[r2SCAN] TiCoBi(110) surface in F-43m, 6.3 Å thick film: electron affinity = 4.07 eV
[MS2] Ca2PbO4(010) surface in Pbam, 9.7 Å thick film: electron affinity = 3.28 eV